Calculated properties

| crystal | symmetry | case | observed | method | result |
|---|---|---|---|---|---|
| CaScCu2Ge2 | P-3m1 | substitutional Ga on the Ge site (Ga(Ge)), x_Ga = 25% | - | HSE06 | mean density of states in a window of roughly ±0.4 eV centred on EF 0.292 states/eV per atom |
| alpha-diplatinum silicide | - | substitutional Sb on the Pt site (Sb(Pt)), x_Sb = 12.5% | - | r2SCAN | mean density of states in a window of roughly ±0.4 eV centred on EF 0.388 states/eV per atom |
| CaNi2Zn3 | P6/mmm | substitutional Cu on the Ni site (Cu(Ni)), substituted fraction x = 1/12 | - | N12 | mean density of states in a window of roughly ±0.4 eV centred on EF 0.467 states/eV per atom |
| UPTe | I4/mmm | - | ordered moment 1.4 μB (UGeTe type, for U) | LDA | mean density of states in a window of roughly ±0.4 eV centred on EF 2.094 states/eV per atom; spin polarisation near the Fermi level 57.23 %; max. atomic spin moment ms 1.232 μB |